Simulation summary

## NbVO₅ (space group Cm, no. 8), (0 1 0) face, 7.4 Å slab
GGA-PBEsol results
computed band gap: 1.92 eV

## BiSb₂AsSeTe₅ (space group Cm, no. 8)
HSE06@PBE results
remark: doubtful: the gap is so narrow that the bands may be crossed or inverted
computed band gap: 0.05 eV